Computed values

- BaAu3Ga2 (#191), In-for-Au substitution (In_{Au}), 1 in 18: DFT-r2SCAN length of lattice vector a 6.184 Å, c lattice constant 3.971 Å, average nearest-neighbor distance at the 4-coordinate dopant site 2.865 Å, relative change in volume per atom 0.775 %
- V2Ni13 (#2), (100) surface, 8.5 Å film: optPBE-vdW density of states within about 0.2 eV of the Fermi energy 1.372 states/eV per atom